Compound, Case, Functional, Shortest W-Ru contact [angstrom], net Bader charge of the W solute atom [e], Extra boundary-normal displacement of the grains compared with the clean boundary (positive = expansion) [angstrom]
W impurity at the hcp Ru (10-11)[1-210] symmetric tilt GB, "on Ru sites, solute coverage 2.53 atoms/nm²", r²SCAN, 2.63, 0.90, 0.03